DFT results

HISS run on complex of one oxygen vacancy and 2 hydrogen atoms near the a-HfO2/a-SiO2 interface, 5.5 Å from interface 1 on the amorphous SiO2 side (remark: one site in one model; the passivant doesn't stay bonded at the defect; its depth differs with its charge; the same calculation in HSE06 missed its lab check) finished: transition level above valence band of amorphous HfO2 (+4/+2) = 1.19 eV, transition level above valence band of amorphous HfO2 (+2/0) = 3.30 eV
HSE run on near-interfacial O_i defect in an a-HfO2/a-Al2O3 stack, 0.9 Å into the amorphous HfO2 from interface 1, bonded to 1 Hf + 1 O at charge +2, bonded to 2 Al + 1 Hf at charge -2 (remark: one site in one model; a metastable level; includes a wider rearrangement of the stack; not converged with the cell's size; its depth differs with its charge; this method missed its lab check) finished: transition level above valence band of amorphous HfO2 (+1/-2) = 1.65 eV, transition level above valence band of amorphous HfO2 (0/-1) = 2.05 eV, transition level below conduction band of amorphous HfO2 (0/-1) = 3.51 eV, transition level above valence band of amorphous Al2O3 (0/-1) = 2.20 eV, transition level below conduction band of amorphous Al2O3 (0/-1) = 3.23 eV